DFT results

compound & space group & case & theory & remark & principal ¹¹⁵In hyperfine value (smallest in size) [MHz] & principal ¹¹⁵In hyperfine value (middle in size) [MHz] & principal ¹¹⁵In hyperfine value (largest in size) [MHz] \\
\hline
bixbyite In2O3 & Ia-3 & interstitial O next to interstitial O, charge +1, spin 1/2, about C1 symmetry, nucleus: In with 6 O at 2.08 to 2.23 Å, 3.13 Å from the atom with the most spin & HSE06 & the isotropic part lacks core polarization & -21.0 & -25.4 & -26.2 \\